Simulation summary

crystal	space group	case	functional	remark	result
gaseous MoO2Cl(NMe2)	-	name: chloro(dimethylamido)dioxomolybdenum	binary-encounter-Bethe (BEB) theory on Hartree-Fock orbitals with an ωB97M-V threshold	not checked against measurements; Hartree-Fock's electronic state may differ from DFT's	total ionization cross section at an incident electron energy of 70 eV 15.7 Å²; total ionization cross section at an incident electron energy of 100 eV 15.8 Å²; total ionization cross section at an incident electron energy of 200 eV 13.1 Å²; total ionization cross section at an incident electron energy of 500 eV 7.98 Å²; total ionization cross section at an incident electron energy of 1000 eV 4.91 Å²
InGaZnO4 quenched into the amorphous state at 3 K ps⁻¹	-	O atom (bonded to 3 In and 1 Ga; 2.59 Å from the defect) at an O vacancy holding one H (charge -1; as H on metal; the missing O was bonded to 2 In and 1 Zn; nearest metals Zn at 1.4 Å, Ga at 1.5 Å, In at 2.4 Å, Zn at 2.9 Å and Zn at 3.5 Å)	DFT (r2SCAN)	not checked against measurements; a learned potential made the glass; metals trap two of the electrons, and in HSE06 such forms are almost never as stable as charge +1; without the cell's charged background, about 0.2 eV higher per unit of positive charge; with the core hole its sign may differ	initial-state contribution to the O 1s binding energy shift from the average over O atoms in the defect-free film 0.07 eV; initial-state chemical shift of the O 1s XPS binding energy from the same atom's defect-free value -0.24 eV
P42/nmc-phase Hf0.5Zr0.5O2 whose cation sites are 12.5% Y and whose O sites are 3.12% vacant, the vacancies compensating the dopant	-	clamped to the polar phase's (001) plane at -2% biaxial strain, in its own lowest orientation, one quasi-random Hf14Zr14Y4O62 cell	DFT-PBEsol	not checked against measurements; the tetragonal cell is distorted, and is tetragonal only on average	calculated VBM–CBM gap (counting any defect levels) 3.9 eV
amorphous oxide of In and Zn in the atomic ratio 2:1	-	In atom (bonded to 5 O; 3.84 Å from the defect) at interstitial H (charge -1; as H on metal; nearest metals In at 1.9 Å, In at 2.1 Å, In at 3.6 Å, In at 3.7 Å and In at 3.8 Å)	DFT (r2SCAN)	such values missed their lab check, which had only other elements; a learned potential made the glass; usually not the lowest form at this charge	indium-115 quadrupolar coupling C_Q 250 MHz; asymmetry η_Q of the quadrupole coupling tensor 0.29
Si(100)-2×1:H, with a single H on every dimer atom	-	reaction Si-H* + PH3 → Si-PH2* + H2, 1.18 nm² cell, gas at 10 Pa	transition-state theory on HSE06-D3(BJ)//r2SCAN+rVV10	r2SCAN+rVV10 missed its lab check on sticking probabilities; with estimated vibrations	log10 of the surface reaction rate constant relative to the adsorbed state, k in s⁻¹, T = 250 °C -8.7
adsorbate-free (10-10) surface of wurtzite-type ZnO	-	reaction HfCl4 → HfCl3* + Cl* (dissociative adsorption), 1.34 nm² cell	transition-state theory on RPBE//r2SCAN+rVV10	r2SCAN+rVV10 missed its lab check on barriers	log10 of the surface reaction rate constant in s⁻¹, starting from the adsorbed state, at 100 °C 9.2; log10 of the surface reaction rate constant in s⁻¹, starting from the adsorbed state, at 200 °C 10.0; log10 of the surface reaction rate constant in s⁻¹, starting from the adsorbed state, at 300 °C 10.5; log10 of the surface reaction rate constant in s⁻¹, starting from the adsorbed state, at 400 °C 10.9
the reaction SiCl3CH2CHCH2* → CH2CHCH2* + SiCl3* on Ni/Si-terminated NiSi(111)	-	-	rev-vdW-DF2	this method missed its lab check; only an estimate, as no saddle converged	reaction barrier measured from the adsorbed reactant 2.10 eV; saddle-point energy with respect to the gaseous reactant 0.30 eV
GaAl7N8	Cm	Zn on Ga's site, an ordered alloy	r2SCAN with HSE06 band edges	a further charge may be stable; this method missed its lab check	q_max (stable charge states) 0.00 e; lowest stable charge state q -1 e
aqueous complex formation ([Co(H2O)6]^2+ + C2H3N4^- = [Co(C2H3N4)(H2O)5]^+ + H2O)	-	ligand, in any protonation state: 3-amino-1,2,4-triazole	LC-ωPBE-D3(BJ)/SMD//B3LYP-D4 with no outer waters	the same calculation in ωB97M-V/SMD missed its lab check; the method's mean absolute error on like measurements is 8.8 log units	common logarithm of the equilibrium binding constant at 25 °C 11.2
clean TiN (100) facet	-	reaction HfCl4 → HfCl3* + Cl* at a full inhibitor layer of pyridine (bound by pyridine → C5H4N* + ½ H2; 4.5 per nm²), 1.78 nm² cell	r2SCAN+rVV10	other bonds change too; the inhibitors move aside, over an unknown barrier	q_Bader of the reacting Ti atom at the transition state 1.87 e; q_Bader of the reacting N atom at the transition state -1.87 e; q_Bader of the reacting Hf atom at the transition state 2.25 e; q_Bader of the reacting Cl atom at the transition state -0.70 e
gaseous NbO2Br	-	name: bromodioxoniobium	ωB97X-D3(BJ)	-	ZPE correction 0.186 eV
the aqueous cleavage of the Si-F bond of Si(OH)3-F by water (helped by HF)	-	3 further explicit waters, etchant at 1 mol/L, an alternative to the lowest path found, associative path	ωB97M-V/SMD//B3LYP-D4	this method missed its lab check	ΔG‡ at 25 °C (maximum rise in G from the reactants or any prior minimum) 81.6 kJ mol⁻¹
Zn substituting for Al at the (101)[010] symmetric tilt grain boundary in θ-CuAl2	-	one solute atom per 0.92 nm²	DFT (r2SCAN)	not checked against measurements; a lower structure of the clean boundary exists	energy change on moving the solute from a substitutional site in bulk CuAl2 to the most stable segregation site -0.22 eV
Al7BN8	Cm, #8	Mo incorporated on the Al sublattice, an ordered alloy, on the 4b site with 4 N neighbours at a mean 1.90 Å	r2SCAN with HSE06 band edges	less sure for a partly filled d or f shell; an unsure finite-size correction; the host's gap may be too narrow	(3+/2+) defect level above the top of the valence band 1.77 eV; (3+/2+) defect level below the bottom of the conduction band 3.31 eV
H-covered Si(110)	-	neutral Pb atom on Si's site, 1.25 nm² cell	r2SCAN+rVV10	-	mean bond distance from Pb in the top atomic layer to neighbouring host atoms 2.61 Å; average Pb–host bond length for Pb in the second atomic layer 2.60 Å; average bond distance ⟨r⟩ to the surrounding host atoms for Pb in the third atomic plane 2.58 Å; mean length of the Pb atom's bonds to the host (in the fourth atomic layer) 2.58 Å; average Pb–host bond length for Pb in the sixth atomic layer 2.57 Å
SiI2 adsorbed on the (110) facet of Mo5Si3 with Si as the terminating layer	-	-	rev-vdW-DF2	-	closest Si(ads)–Mo(surf) contact 2.50 Å; d_I–Si of the adsorbed species 2.51 Å